[SevenNet-0 (machine-learned potential)] La2InNiB2N2 [P-4m2, no. 115]: polycrystalline shear modulus in the Voigt-Reuss-Hill approximation = 47.19 GPa, Young's modulus (Voigt–Reuss–Hill average) = 127.6 GPa, stiffness matrix element C11 = 192.1 GPa, stiffness matrix element C12 = 126.3 GPa, stiffness matrix element C13 = 103.4 GPa, stiffness matrix element C33 = 244.6 GPa
[rVV10] MgV2I6 [C2/m, no. 12]: polycrystalline shear modulus in the Voigt-Reuss-Hill approximation = 11.84 GPa, Young's modulus (Voigt–Reuss–Hill average) = 30.19 GPa, highest spin magnetic moment among all atomic sites = 2.756 μB, Poisson's ratio (Voigt–Reuss–Hill average) = 0.275